Formula	Space group	System	expt.	Functional	Remark	Result
GaAl4P2As3	R3m	Si substituting for Ga, 1 in 4	-	DFT-LDA	-	theoretical maximum gap around the Fermi energy 1.007 eV; theoretical gap between the highest occupied and lowest unoccupied levels 0.000 eV
SnSCNF	Pnma, #62	neutral missing tin atom, 40-atom cell	-	HSE06 hybrid DFT	-	theoretical maximum gap around the Fermi energy 2.708 eV; theoretical gap between the highest occupied and lowest unoccupied levels 0.497 eV
ZnAt2	I-42d, #122	-	-	revPBE0	-	theoretical maximum gap around the Fermi energy 3.678 eV; theoretical gap between the highest occupied and lowest unoccupied levels 3.678 eV
BiLaNa2Te4	P2/m, #10	-	-	DD-r2SCANH	-	theoretical maximum gap around the Fermi energy 2.082 eV; theoretical gap between the highest occupied and lowest unoccupied levels 2.082 eV
B1 GaN	-	-	GaN (hexagonal, P63mc): band gap 3.36 eV (300 K)	HSE06 hybrid DFT	-	theoretical maximum gap around the Fermi energy 1.944 eV; theoretical gap between the highest occupied and lowest unoccupied levels 1.944 eV
MoOCl4	I4, #79	-	-	r2SCAN+rVV10	-	theoretical maximum gap around the Fermi energy 1.477 eV; theoretical gap between the highest occupied and lowest unoccupied levels 1.477 eV
ScInAl6N8	P3m1	neutral N vacancy (site 1 of 8), 64-atom cell	-	HSE06 hybrid DFT	-	theoretical maximum gap around the Fermi energy 2.215 eV; theoretical gap between the highest occupied and lowest unoccupied levels 0.000 eV; maximum local spin moment 0.039 Bohr magnetons
SrB2S4	P2/m, #10	sulfur-site oxygen (site 2 of 2), 1 in 16	-	TASK	-	theoretical maximum gap around the Fermi energy 3.564 eV; theoretical gap between the highest occupied and lowest unoccupied levels 3.564 eV
PtRb2Br2I4	I4/mmm, #139	bromine-site chlorine, 1 in 8	-	MN15	-	theoretical maximum gap around the Fermi energy 2.595 eV; theoretical gap between the highest occupied and lowest unoccupied levels 2.595 eV
In2S3	R-3c	Y substituting for In, 6.25% Y	undoped In2S3 (β, I41/amd): band gap 2.0 eV (direct)	rSCAN	-	theoretical maximum gap around the Fermi energy 1.217 eV; theoretical gap between the highest occupied and lowest unoccupied levels 1.217 eV
Al4InP5	I-4m2, #119	neutral aluminum on the indium site, 50-atom cell	-	HSE06 hybrid DFT	-	theoretical maximum gap around the Fermi energy 2.273 eV; theoretical gap between the highest occupied and lowest unoccupied levels 2.273 eV
CuKH2	I-42d, #122	-	-	TM	-	theoretical maximum gap around the Fermi energy 2.372 eV; theoretical gap between the highest occupied and lowest unoccupied levels 2.372 eV
AlGa2Sc2N5	R3m, #160	scandium-site zirconium (site 2 of 2), 1 in 8	-	DFT (PBEsol)	-	theoretical maximum gap around the Fermi energy 1.183 eV; theoretical gap between the highest occupied and lowest unoccupied levels 0.000 eV
ZnHgSe2	P-4m2, #115	zinc-site aluminum, 1 in 8	-	HSE06 hybrid DFT	-	theoretical maximum gap around the Fermi energy 0.791 eV; theoretical gap between the highest occupied and lowest unoccupied levels 0.000 eV
Sb4Te3	R-3m, #166	antimony-site niobium (6-fold site), 1 in 28	-	CAM-B3LYP	doubtful	theoretical maximum gap around the Fermi energy 1.673 eV; theoretical gap between the highest occupied and lowest unoccupied levels 1.673 eV; net spin magnetic moment per cell 4 Bohr magnetons
Ga8P5As3	P3m1	-	-	HSE06 hybrid DFT	-	theoretical maximum gap around the Fermi energy 1.692 eV; theoretical gap between the highest occupied and lowest unoccupied levels 1.692 eV
ZnCu2GeTe4	I-42m, #121	-	-	HSE06 hybrid DFT	doubtful	theoretical maximum gap around the Fermi energy 0.560 eV
LaTaO4	Cmc21	Pt substituting for Ta, 1 in 4	-	DD-r2SCANH	doubtful	theoretical maximum gap around the Fermi energy 2.335 eV
rhombohedral BaTiO3	R3m	Na substituting for Ti, 1 in 7	BaTiO3 (P4mm): band gap 3.2 eV (undoped)	rMS-RPBEl	-	theoretical maximum gap around the Fermi energy 2.682 eV; theoretical gap between the highest occupied and lowest unoccupied levels 0.000 eV
RhSrNaF6	P312, #149	neutral interstitial oxygen atom, 27-atom cell	-	DD-r2SCANH	-	theoretical maximum gap around the Fermi energy 5.050 eV; theoretical gap between the highest occupied and lowest unoccupied levels 5.050 eV; net spin magnetic moment per cell 2 Bohr magnetons; maximum local spin moment 1.038 Bohr magnetons
VAgSrO4	P21/m, #11	neutral missing silver atom, 28-atom cell	-	HSE06 hybrid DFT	-	theoretical maximum gap around the Fermi energy 3.519 eV; theoretical gap between the highest occupied and lowest unoccupied levels 0.064 eV; net spin magnetic moment per cell 1 Bohr magnetons; maximum local spin moment 0.224 Bohr magnetons
PbCdS2	P1	neutral S-on-Pb antisite (site 3 of 3), 24-atom cell	-	DFT-LDA	-	theoretical maximum gap around the Fermi energy 0.655 eV; theoretical gap between the highest occupied and lowest unoccupied levels 0.655 eV
HfSiO4	I41/amd	V substituting for Hf, 12.5% V	undoped HfSiO4 (amorphous): band gap 6.0 eV	r2SCAN meta-GGA	-	theoretical maximum gap around the Fermi energy 1.399 eV; theoretical gap between the highest occupied and lowest unoccupied levels 1.399 eV
NiMnCa3O6	R-3c, #167	neutral native oxygen interstitial, 44-atom cell	-	HSE06 hybrid DFT	not the ground state	theoretical maximum gap around the Fermi energy 3.786 eV; theoretical gap between the highest occupied and lowest unoccupied levels 3.786 eV; net spin magnetic moment per cell 20 Bohr magnetons; maximum local spin moment 2.701 Bohr magnetons
Mg2AgO6I	R3	Cd substituting for Ag, 1 in 4	-	HSE06 hybrid DFT	doubtful	theoretical maximum gap around the Fermi energy 1.647 eV
CuBSSe	Cc, #9	sulfur-site chlorine, 1 in 10	-	HSE06 hybrid DFT	-	theoretical maximum gap around the Fermi energy 1.077 eV; theoretical gap between the highest occupied and lowest unoccupied levels 1.031 eV; net spin magnetic moment per cell 1 Bohr magnetons; maximum local spin moment 0.238 Bohr magnetons
In2ZnGeO6	C2/m, #12	-	-	r2SCAN+SOC	-	theoretical maximum gap around the Fermi energy 1.292 eV; theoretical gap between the highest occupied and lowest unoccupied levels 1.292 eV
KCrS2O8	P-3	-	-	DD-r2SCANH	-	theoretical maximum gap around the Fermi energy 7.468 eV; theoretical gap between the highest occupied and lowest unoccupied levels 7.468 eV; maximum local spin moment 2.634 Bohr magnetons
AlGa2InP4	Pmm2, #25	indium-site zinc, 1 in 4	-	HSE06 hybrid DFT	-	theoretical maximum gap around the Fermi energy 2.031 eV; theoretical gap between the highest occupied and lowest unoccupied levels 0.000 eV
CsCaN3O6	R3	neutral Ca vacancy, 44-atom cell	-	DFT (PBEsol)	-	theoretical maximum gap around the Fermi energy 1.815 eV; theoretical gap between the highest occupied and lowest unoccupied levels 0.166 eV
B7P4AsSb2	Cm, #8	neutral missing boron atom (site 7 of 7), 42-atom cell	-	DFT (PBEsol)	-	theoretical maximum gap around the Fermi energy 0.339 eV; theoretical gap between the highest occupied and lowest unoccupied levels 0.000 eV
t-ZrO2	-	zirconium-site gold, 1 in 16	undoped ZrO2 (tetragonal, P42/nmc): band gap 5.8 eV	DFT (PBEsol)	doubtful	theoretical maximum gap around the Fermi energy 1.655 eV